{"formula": "Cs3GaF6", "sg": "I4/m, tetragonal", "xc": "r²SCAN, of the electrons alone, at long wavelengths", "refractive index": 1.497, "optical anisotropy Δn": 0.007}
{"formula": "LuAc2GaO6", "sg": "Fm-3m, cubic", "xc": "r²SCAN, of the electrons alone, at long wavelengths", "refractive index": 2.130, "optical anisotropy Δn": 0.000}
{"formula": "Bi2TeS2", "sg": "P3m1", "xc": "r²SCAN, of the electrons alone, at long wavelengths", "refractive index": 3.580, "optical anisotropy Δn": 1.200}
{"formula": "Li2GeTeO6", "sg": "R3, rhombohedral", "xc": "r²SCAN, of the electrons alone", "refractive index": 1.822, "optical anisotropy Δn": 0.189}
{"formula": "UGeV2O10", "sg": "C2/c, monoclinic", "xc": "r²SCAN, of the electrons alone, at long wavelengths", "refractive index": 2.301, "optical anisotropy Δn": 0.253}
{"formula": "Li2HF", "sg": "P3m1, trigonal", "xc": "r²SCAN, of the electrons alone, at long wavelengths", "refractive index": 1.529, "optical anisotropy Δn": 0.033}
{"formula": "Ge7SiAs8Se8", "sg": "Fdd2", "xc": "r²SCAN, of the electrons alone, at long wavelengths", "refractive index": 2.932, "optical anisotropy Δn": 0.411}
{"formula": "LiSrSb", "sg": "Pnma, orthorhombic", "xc": "r²SCAN, of the electrons alone, at long wavelengths", "refractive index": 2.920, "optical anisotropy Δn": 0.049}
{"formula": "NaNdO2", "sg": "I41/amd, tetragonal", "xc": "r²SCAN, of the electrons alone, at long wavelengths", "refractive index": 1.912, "optical anisotropy Δn": 0.015}
{"formula": "NaLi3SiO4", "sg": "I4/m, tetragonal", "xc": "r²SCAN, of the electrons alone, at long wavelengths", "refractive index": 1.583, "optical anisotropy Δn": 0.010}
{"formula": "Nb2O5", "sg": "C2", "xc": "r²SCAN, of the electrons alone, at long wavelengths", "refractive index": 2.284, "optical anisotropy Δn": 0.029, "experiment": "Nb2O5 (B, C2/c): refractive index 2.64 (at 632.8 nm)"}
{"formula": "RbTiF5", "sg": "C2/m, monoclinic", "xc": "r²SCAN, of the electrons alone, at long wavelengths", "refractive index": 1.518, "optical anisotropy Δn": 0.036}
{"formula": "Na3Li9As4", "sg": "Pm-3m, cubic", "xc": "r²SCAN, of the electrons alone, at long wavelengths", "refractive index": 2.636, "optical anisotropy Δn": 0.000}
{"formula": "BaSiTeO6", "sg": "P312, trigonal", "xc": "r²SCAN, of the electrons alone, at long wavelengths", "refractive index": 1.780, "optical anisotropy Δn": 0.094}
{"formula": "RbBiSbF7", "sg": "P21, monoclinic", "xc": "r²SCAN, of the electrons alone, at long wavelengths", "refractive index": 1.590, "optical anisotropy Δn": 0.033}
{"formula": "Li3Bi3Se2S4", "sg": "C2/m", "xc": "r²SCAN, of the electrons alone", "refractive index": 3.533, "optical anisotropy Δn": 0.827}